Calculated properties

According to LDA (VWN), ScPb (Cmcm) has a mean density of states in a window of roughly ±0.2 eV centred on EF of 0.669 states/eV per atom and an average Fermi velocity of 4.094 10⁵ m/s. At the r²SCAN level, LaZnGa3 (I-4m2) shows a mean density of states in a window of roughly ±0.2 eV centred on EF of 0.238 states/eV per atom, a Drude plasma energy ħω_p averaged over directions of 3.769 eV, a basal-plane Drude plasma energy ħω_p of 4.183 eV, a Drude ħω_p (c-axis component) of 2.761 eV, a product of resistivity and electron mean free path, averaged over directions of 25.57 10⁻¹⁶ Ω m² and a basal-plane resistivity scaling figure of merit (ρ0λ) of 21.84 10⁻¹⁶ Ω m².